Q: What does scalar-relativistic r2SCAN give for the Br–Mo pair (neutral atoms, isolated) (lowest state found, V(r)/(Z_1Z_2e²/4πε_0r)) (remark: not checked against measurements)?
A: The screening function (2.2 Å apart) is -0.000304.

Q: What does scalar-relativistic r2SCAN give for an isolated pair of neutral Be and Mg atoms (lowest electronic state found, the interaction energy over the bare nuclei's repulsion) (remark: not checked against measurements)?
A: The screening function (0.25 Å apart) is 0.283, the screening function (0.3 Å apart) is 0.243, the screening function (0.35 Å apart) is 0.210, the screening function (0.4 Å apart) is 0.178, the screening function (0.45 Å apart) is 0.150 and the screening function (0.5 Å apart) is 0.126.

Task: estimate the scalar-relativistic r2SCAN result for the In–Hg pair (neutral atoms, isolated) (lowest state found, V(r)/(Z_1Z_2e²/4πε_0r)) (remark: not checked against measurements).
Answer: screening function (2.6 Å apart) -6.92e-06 and screening function (2.8 Å apart) -1.49e-05

Q: What does scalar-relativistic r2SCAN give for the As–Ta pair (neutral atoms, isolated) (lowest state found, V(r)/(Z_1Z_2e²/4πε_0r)) (remark: not checked against measurements; lacks spin-orbit coupling, which matters here)?
A: The screening function (1.6 Å apart) is 0.000461, the screening function (1.8 Å apart) is 3.87e-05, the screening function (2 Å apart) is -0.000167 and the screening function (2.2 Å apart) is -0.000246.

Q: What does scalar-relativistic r2SCAN give for the Zn–Hg pair (neutral atoms, isolated) (lowest state found, V(r)/(Z_1Z_2e²/4πε_0r)) (remark: not checked against measurements)?
A: The screening function (1.4 Å apart) is 0.00140, the screening function (1.5 Å apart) is 0.000973, the screening function (1.6 Å apart) is 0.000676, the screening function (1.8 Å apart) is 0.000321, the screening function (2 Å apart) is 0.000148 and the screening function (2.2 Å apart) is 6.39e-05.

Q: What does scalar-relativistic r2SCAN give for an isolated pair of neutral H and Pd atoms (lowest electronic state found, the interaction energy over the bare nuclei's repulsion) (remark: not checked against measurements)?
A: The screening function (1.2 Å apart) is -0.00230 and the screening function (1.3 Å apart) is -0.00425.

Q: What does scalar-relativistic r2SCAN give for the N–Cd pair (neutral atoms, isolated) (lowest state found, V(r)/(Z_1Z_2e²/4πε_0r)) (remark: not checked against measurements)?
A: The screening function (1.6 Å apart) is 0.000937, the screening function (1.8 Å apart) is 0.000333, the screening function (2 Å apart) is -1.03e-05 and the screening function (2.2 Å apart) is -0.000125.

Q: What does scalar-relativistic r2SCAN give for an isolated pair of neutral Br and Pt atoms (lowest electronic state found, the interaction energy over the bare nuclei's repulsion) (remark: not checked against measurements)?
A: The screening function (0.35 Å apart) is 0.0830, the screening function (0.4 Å apart) is 0.0652, the screening function (0.45 Å apart) is 0.0518, the screening function (0.5 Å apart) is 0.0409, the screening function (0.6 Å apart) is 0.0259 and the screening function (0.7 Å apart) is 0.0172.

Task: estimate the scalar-relativistic r2SCAN result for the Ti–Ge pair (neutral atoms, isolated) (lowest state found, V(r)/(Z_1Z_2e²/4πε_0r)) (remark: not checked against measurements).
Answer: screening function (0.6 Å apart) 0.0390, screening function (0.7 Å apart) 0.0270 and screening function (0.8 Å apart) 0.0195

Q: What does scalar-relativistic r2SCAN give for the Co–Pt pair (neutral atoms, isolated) (lowest state found, V(r)/(Z_1Z_2e²/4πε_0r)) (remark: not checked against measurements)?
A: The screening function (0.8 Å apart) is 0.0111 and the screening function (0.9 Å apart) is 0.00729.

Q: What does scalar-relativistic r2SCAN give for the Sc–I pair (neutral atoms, isolated) (lowest state found, V(r)/(Z_1Z_2e²/4πε_0r)) (remark: not checked against measurements)?
A: The screening function (1.2 Å apart) is 0.00631, the screening function (1.3 Å apart) is 0.00470, the screening function (1.4 Å apart) is 0.00349, the screening function (1.5 Å apart) is 0.00254, the screening function (1.6 Å apart) is 0.00180 and the screening function (1.8 Å apart) is 0.000726.

Task: estimate the scalar-relativistic r2SCAN result for the Ti–Cs pair (neutral atoms, isolated) (lowest state found, V(r)/(Z_1Z_2e²/4πε_0r)) (remark: not checked against measurements).
Answer: screening function (0.7 Å apart) 0.0259, screening function (0.8 Å apart) 0.0188 and screening function (0.9 Å apart) 0.0141

Task: estimate the scalar-relativistic r2SCAN result for the O–Mg pair (neutral atoms, isolated) (lowest state found, V(r)/(Z_1Z_2e²/4πε_0r)) (remark: not checked against measurements).
Answer: screening function (0.07 Å apart) 0.628, screening function (0.1 Å apart) 0.532, screening function (0.125 Å apart) 0.466, screening function (0.15 Å apart) 0.413, screening function (0.2 Å apart) 0.333 and screening function (0.25 Å apart) 0.273

Task: estimate the scalar-relativistic r2SCAN result for the Ca–Kr pair (neutral atoms, isolated) (lowest state found, V(r)/(Z_1Z_2e²/4πε_0r)) (remark: not checked against measurements).
Answer: screening function (1.2 Å apart) 0.00784, screening function (1.3 Å apart) 0.00608, screening function (1.4 Å apart) 0.00467, screening function (1.5 Å apart) 0.00358, screening function (1.6 Å apart) 0.00274 and screening function (1.8 Å apart) 0.00157

Task: estimate the scalar-relativistic r2SCAN result for the Ga–Tc pair (neutral atoms, isolated) (lowest state found, V(r)/(Z_1Z_2e²/4πε_0r)) (remark: not checked against measurements).
Answer: screening function (0.7 Å apart) 0.0220, screening function (0.8 Å apart) 0.0150 and screening function (0.9 Å apart) 0.0105

Q: What does scalar-relativistic r2SCAN give for the Pt–Au pair (neutral atoms, isolated) (lowest state found, V(r)/(Z_1Z_2e²/4πε_0r)) (remark: not checked against measurements; lacks spin-orbit coupling, which matters here)?
A: The screening function (1.2 Å apart) is 0.00187, the screening function (1.3 Å apart) is 0.00130, the screening function (1.4 Å apart) is 0.000883, the screening function (1.5 Å apart) is 0.000588, the screening function (1.6 Å apart) is 0.000379 and the screening function (1.8 Å apart) is 0.000127.

Q: What does scalar-relativistic r2SCAN give for an isolated pair of neutral Ga and Tl atoms (lowest electronic state found, the interaction energy over the bare nuclei's repulsion) (remark: not checked against measurements)?
A: The screening function (0.8 Å apart) is 0.0119, the screening function (0.9 Å apart) is 0.00833 and the screening function (1 Å apart) is 0.00585.

Q: What does scalar-relativistic r2SCAN give for an isolated pair of neutral Os and Pt atoms (lowest electronic state found, the interaction energy over the bare nuclei's repulsion) (remark: not checked against measurements; lacks spin-orbit coupling, which matters here)?
A: The screening function (1.1 Å apart) is 0.00243, the screening function (1.2 Å apart) is 0.00161, the screening function (1.3 Å apart) is 0.00105, the screening function (1.4 Å apart) is 0.000672, the screening function (1.5 Å apart) is 0.000415 and the screening function (1.6 Å apart) is 0.000242.

Q: What does scalar-relativistic r2SCAN give for an isolated pair of neutral Tc and Tl atoms (lowest electronic state found, the interaction energy over the bare nuclei's repulsion) (remark: not checked against measurements; r2SCAN's free Tc atom has a configuration that isn't the lowest in CCSD(T); lacks spin-orbit coupling, which matters here)?
A: The screening function (1.8 Å apart) is 0.000337, the screening function (2 Å apart) is 0.000105, the screening function (2.2 Å apart) is -9.2e-06 and the screening function (2.4 Å apart) is -5.82e-05.

Q: What does scalar-relativistic r2SCAN give for the As–Br pair (neutral atoms, isolated) (lowest state found, V(r)/(Z_1Z_2e²/4πε_0r)) (remark: not checked against measurements)?
A: The screening function (2 Å apart) is -0.000241 and the screening function (2.2 Å apart) is -0.000379.

Q: What does scalar-relativistic r2SCAN give for the O–Y pair (neutral atoms, isolated) (lowest state found, V(r)/(Z_1Z_2e²/4πε_0r)) (remark: not checked against measurements)?
A: The screening function (0.15 Å apart) is 0.344, the screening function (0.2 Å apart) is 0.269, the screening function (0.25 Å apart) is 0.215, the screening function (0.3 Å apart) is 0.170, the screening function (0.35 Å apart) is 0.135 and the screening function (0.4 Å apart) is 0.108.

Task: estimate the scalar-relativistic r2SCAN result for the Ar–Fe pair (neutral atoms, isolated) (lowest state found, V(r)/(Z_1Z_2e²/4πε_0r)) (remark: not checked against measurements).
Answer: screening function (0.2 Å apart) 0.265, screening function (0.25 Å apart) 0.207, screening function (0.3 Å apart) 0.162, screening function (0.35 Å apart) 0.127, screening function (0.4 Å apart) 0.101 and screening function (0.45 Å apart) 0.0817

Q: What does scalar-relativistic r2SCAN give for the Ni–Os pair (neutral atoms, isolated) (lowest state found, V(r)/(Z_1Z_2e²/4πε_0r)) (remark: not checked against measurements; lacks spin-orbit coupling, which matters here)?
A: The screening function (1 Å apart) is 0.00458, the screening function (1.1 Å apart) is 0.00300, the screening function (1.2 Å apart) is 0.00194, the screening function (1.3 Å apart) is 0.00123, the screening function (1.4 Å apart) is 0.000762 and the screening function (1.5 Å apart) is 0.000430.

Q: What does scalar-relativistic r2SCAN give for an isolated pair of neutral Sc and La atoms (lowest electronic state found, the interaction energy over the bare nuclei's repulsion) (remark: not checked against measurements)?
A: The screening function (0.3 Å apart) is 0.132, the screening function (0.35 Å apart) is 0.104, the screening function (0.4 Å apart) is 0.0835, the screening function (0.45 Å apart) is 0.0684, the screening function (0.5 Å apart) is 0.0557 and the screening function (0.6 Å apart) is 0.0366.